Calculated properties

a substrate-free HfO2 film 8 cation layers thick, cut parallel to the (100) plane of the tetragonal P42/nmc crystal (1 adsorbed HF per face per 37 Å² surface unit cell, indices based on a 3.6 × 3.6 × 5.2 Å unit cell) was studied in LDA on r²SCAN+rVV10 geometries (remark: not checked against measurements; it may have no barrier to the lower form; only metastable), where its surface energy γ (mean of both faces, relative to the crystal and free HF at 0 K) equals 0.54 J m⁻² and its formation energy relative to monoclinic P21/c bulk and gas-phase HF at 0 K equals 270.0 meV per cation.
Within LDA on r²SCAN+rVV10 geometries, a free-standing (001) slab of monoclinic (P21/c) Hf0.5Zr0.5O2 with 6 cation layers (interleaved Hf and Zr planes, both faces modified with 1 NH-for-O replacement(s) each per 27 Å² cell) (remark: not checked against measurements) is found to have a surface energy γ (mean of both faces, relative to the crystal and free NH3 and H2O at 0 K) of 2.52 J m⁻², an energy with respect to the bulk monoclinic (P21/c) phase and isolated NH3 and H2O molecules at 0 K of 697.2 meV per cation, an energy of the uncleaved crystal above the bulk monoclinic phase (space group P21/c) of 0.3 meV per cation and a substitution energy relative to the clean slab, per O replaced by NH, with NH3 as reactant and H2O as by-product (negative if exothermic) of 1.017 eV.
a freestanding (100)-oriented ZrO2 thin film 6 cation layers thick, cut from the ferroelectric orthorhombic Pca2_1 phase (polar axis ∥ c, double-sided HF adsorption at 2 per 26 Å² per face) was studied in r²SCAN on r²SCAN+rVV10 geometries (remark: not checked against measurements), where its surface energy γ (mean of both faces, relative to the crystal and free HF at 0 K) equals -0.91 J m⁻², its formation energy relative to monoclinic P21/c bulk and gas-phase HF at 0 K equals -193.3 meV per cation, its energy of the uncleaved crystal above the bulk monoclinic phase (space group P21/c) equals 50.0 meV per cation and its E_ads per HF on the clean slab (negative if exothermic) equals -1.939 eV.